Calculated properties

According to rev-vdW-DF2//r2SCAN+rVV10, the reaction CoCp2 → Co(C5H5)* + C5H5* (CoCp2 = bis(cyclopentadienyl)cobalt) on bare Mo(110) (1.12 nm² cell) (remark: not checked against measurements) has a final-state energy with products adsorbed, relative to reactants at infinite separation of -4.90 eV. According to transition-state theory on r2SCAN+rVV10, the reaction C2H2N3* + H2 → triazole + H* at a full inhibitor layer of 1,2,4-triazole (bound by triazole → C2H2N3* + ½ H2; 5.4 per nm²) on bare Cu(111) (1.48 nm² cell, gas at 10 Pa) (remark: this method missed its lab check on layers' densities and losses; with estimated vibrations) has a −k_B d ln k_des/d(1/T) of the gaseous product at 250 °C of 0.55 eV, a log10 of the pre-exponential factor for product desorption in s⁻¹ at 250 °C of 17.2 and a decadic logarithm of the rate constant for release of the gaseous product from the surface in s⁻¹ at 250 °C of 11.9. At the rev-vdW-DF2//r2SCAN+rVV10 level, the reaction O-H* + InCp → O-In* + CpH (InCp = (cyclopentadienyl)indium) at a full inhibitor layer of (dimethylamino)trimethylsilane (bound by SiMe3(NMe2) + H* → SiC3H9* + C2H7N; 2.7 per nm²), less one molecule per cell, on amorphous Al₂O₃ surface bearing 7.2 OH groups per nm² (in-plane cell area 1.11 nm²) (remark: not checked against measurements; one patch of a glass that a learned potential made; the slab has a lower form) shows an E_TS − E(separated reactants) of -0.01 eV, an activation barrier from the adsorbed state of 0.75 eV, a shift of the transition-state energy by the inhibitor, inhibited less uninhibited surface, each at its best site of 0.03 eV, a final-state energy with products adsorbed, relative to reactants at infinite separation of -1.09 eV and an energy of the separated products relative to the separated reactants of -0.56 eV. According to r2SCAN+rVV10, the reaction O-H* + HfCl4 → O-HfCl3* + HCl at a full inhibitor layer of (dimethylamino)trimethylsilane (bound by SiMe3(NMe2) + H* → SiC3H9* + C2H7N; 3.1 per nm²) on hydroxylated monoclinic HfO2(-111), with 2.3 terminal OH and 2.3 bridging OH per nm² (1.31 nm² cell) (remark: not checked against measurements; other bonds change too) has an energy of the separated products relative to the separated reactants of 0.53 eV. At the transition-state theory on r2SCAN+rVV10 level, the reaction SiH3(NSi2H6) → SiH2(NSi2H6)* + H* at a full inhibitor layer of aniline (bound by aniline → C6H6N* + ½ H2; 2.7 per nm²), less one molecule per cell, on pristine W(110) (surface cell area 1.48 nm², p = 10 Pa) (remark: not checked against measurements; from a constrained structure, not a true saddle; with estimated vibrations) shows a lg(r_net / s⁻¹) per site, competing pathways excluded, T = 150 °C of 4.4, a lg(r_net / s⁻¹) per site, competing pathways excluded, T = 250 °C of 4.3 and a lg(r_net / s⁻¹) per site, competing pathways excluded, T = 350 °C of 4.3. According to HSE06-D3(BJ)//r2SCAN+rVV10, the reaction Mo(PhEt)2 → Mo(PhEt)* + PhEt (Mo(PhEt)2 = bis(ethylbenzene)molybdenum) on hydroxylated SiO₂(101) in the α-cristobalite phase with 4.9 single (Q³) silanol sites per nm² (in-plane cell area 1.63 nm²) (remark: not checked against measurements) has an energy of the separated products relative to the separated reactants of 2.27 eV. At the transition-state theory on r2SCAN+rVV10 level, the reaction Si-H* + MoF6 → Si-F* + MoHF5 on dimerized (100) face of Si₀.₅Ge₀.₅ (2×1 reconstruction, every dimer atom singly H-terminated) (surface cell area 1.22 nm², p = 10 Pa) (remark: this method missed its lab check on sticking probabilities; an electron probably moves on adsorption; one random arrangement of the alloy; the path was followed in a higher electronic state) shows a lg(r_net / s⁻¹) per site, competing pathways excluded, T = 150 °C of -3.9, a lg(r_net / s⁻¹) per site, competing pathways excluded, T = 250 °C of -3.2, a lg(r_net / s⁻¹) per site, competing pathways excluded, T = 350 °C of -2.6 and a lg(r_net / s⁻¹) per site, competing pathways excluded, T = 450 °C of -2.2. At the r2SCAN+rVV10 level, the reaction AlMe2(OiPr) → AlMe(OiPr)* + Me* (AlMe2(OiPr) = isopropoxodimethylaluminium) on disordered RuO2 layer on Ru(0001), with 3.8 OH per nm² (a model of ruthenium's native oxide) (1.57 nm² cell) (remark: this method missed its lab check on barriers; a higher saddle may lie on the way; a structure isn't fully relaxed; one patch of a glass that a learned potential made; the reference surface relaxed to a lower form) shows an E_TS − E(separated reactants) of -2.86 eV. According to r2SCAN+rVV10, the reaction [C6H5N]H* + MoO2Cl2 → [C6H5N]MoO2Cl* + HCl at a full inhibitor layer of aniline (bound by aniline → C6H6N* + ½ H2; 3.9 per nm²) on clean c-TaN(100), distorted (in-plane cell area 1.54 nm²) (remark: not checked against measurements; from a constrained structure, not a true saddle; its electronic state is in doubt; the ideal slab's distortion is peculiar to this cell) has an E_TS − E(separated reactants) of 1.26 eV. At the r2SCAN+rVV10 level, the reaction [C4H7O]* + MoO2Cl2 → Cl* + [C4H7O]MoO2Cl* at a full inhibitor layer of butanal (bound by butanal → C4H7O* + ½ H2; 6.1 per nm²), less one molecule per cell, on pristine Co(0001) (in-plane cell area 1.47 nm²) (remark: not checked against measurements; the reference layer relaxed to a lower form; the top may be a constrained point on the way into the layer) shows an E_TS − E(separated reactants) of -0.04 eV. At the transition-state theory on r2SCAN+rVV10 level, the reaction [C5H4N]* + Ru(tmm)(CO)3 → [C5H4N]Ru(tmm)(CO)2* + CO (Ru(tmm)(CO)3 = tricarbonyl(trimethylenemethane)ruthenium) at a full inhibitor layer of pyridine (bound by pyridine → C5H4N* + ½ H2; 4.2 per nm²), less one molecule per cell, on pristine Pt(111) (surface cell area 1.67 nm², p = 10 Pa) (remark: not checked against measurements; from a constrained structure, not a true saddle; with estimated vibrations) shows a base-10 logarithm of the Arrhenius A factor for reaction from the adsorbed precursor state in s⁻¹ at 250 °C of 11.8 and a log10 of the surface reaction rate constant relative to the adsorbed state, k in s⁻¹, T = 250 °C of -22.8. At the transition-state theory on optB88-vdW//r2SCAN+rVV10 level, the reaction C4H12NSi* + H2O → C4H13NSi + OH* at a full inhibitor layer of bis(dimethylamino)dimethylsilane (bound by SiMe2(NMe2)2 → SiC4H12N* + C2H6N*; 1.3 per nm²) on bare C54-TiSi2(001) (1.57 nm² cell, gas at 10 Pa) (remark: r2SCAN+rVV10 missed its lab check on layers' densities and losses; the slab has a lower form) shows a k_B T² d ln k/dT for the reaction from the adsorbed state at 250 °C of 0.38 eV, a log10 of the surface reaction rate constant relative to the adsorbed state, k in s⁻¹, T = 250 °C of 8.8, a common logarithm of the rate coefficient for the reverse process (per second) at 250 °C of 2.1, a −k_B d ln k_des/d(1/T) of the gaseous product at 250 °C of 1.22 eV, a decadic logarithm of the rate constant for release of the gaseous product from the surface in s⁻¹ at 250 °C of 7.4 and a log10 of the reaction probability at 250 °C of -1.1. At the transition-state theory on HSE06-D3(BJ)//r2SCAN+rVV10 level, the reaction N-H* + APTES → N-Si(OEt)2(C3H8N)* + EtOH (APTES = (3-aminopropyl)triethoxysilane) on NH₂/NH-terminated amorphous Si₃N₄ (4.3 NH₂/nm², 4.3 NH/nm²) (surface cell area 1.16 nm², p = 10 Pa) (remark: r2SCAN+rVV10 missed its lab check on sticking probabilities; a higher saddle may lie on the way; an unconfirmed saddle; an upper limit; crowded by its periodic images; from a constrained structure, not a true saddle; its edge-sharing tetrahedra may be unusually reactive; one patch of a glass that a learned potential made; the slab has a lower form; with estimated vibrations) shows a log10 of the surface reaction rate constant relative to the adsorbed state, k in s⁻¹, T = 250 °C of -1.5. According to r2SCAN+rVV10, the reaction [C4H9O3P]H* + HfCl4 → [C4H9O3P]HfCl3* + HCl at a full inhibitor layer of butylphosphonic acid (bound by BuPO3H2 → PC4H10O3* + H*; 2.8 per nm²) on wurtzite CoO(0001) with 5.7 bridging OH per nm² (a model of native cobalt oxide) (in-plane cell area 1.40 nm²) (remark: not checked against measurements; a chelated product may be lower) has a final-state energy with products adsorbed, relative to reactants at infinite separation of -1.65 eV and an energy of the separated products relative to the separated reactants of -1.15 eV. At the r2SCAN+rVV10 level, MoF6 adsorbed on TiN(111), with a full layer of NH in the places of the next N (0.93 nm² cell) (remark: not checked against measurements; crowded by its periodic images; the adsorbed molecule is an ion) shows a molecular ΔE_ads (negative for binding) of -2.10 eV. At the transition-state theory on r2SCAN+rVV10 level, the reaction Si3H8 → Si2H5* + SiH3* on clean p(2×2)-reconstructed Ge(100) surface with asymmetric dimers (surface cell area 1.28 nm², p = 10 Pa) (remark: this method missed its lab check on sticking probabilities; a lower path may exist; with estimated vibrations) shows a base-10 logarithm of the Arrhenius A factor for reaction from the adsorbed precursor state in s⁻¹ at 250 °C of 13.2 and a log10 of the surface reaction rate constant relative to the adsorbed state, k in s⁻¹, T = 250 °C of 5.1.